Calculated properties

Compound & Symmetry & Case & Theory & Remark & Length of the most stretched Rh–Rh bond at 25% tensile strain [Å] & Length of the most stretched Rh–Rh bond at 27.5% tensile strain [Å] \\
\hline
Rh & Fm$\bar{3}$m, #225 & uniaxial tension along [111] superimposed on a constant hydrostatic pressure of 8 GPa, other stress components relaxed, stress and strain relative to the hydrostatic state & DFT (r2SCAN) & run without spin, though a magnetic state lies lower at the highest stress; past the first instability in r2SCAN & 3.098 & 3.144 \\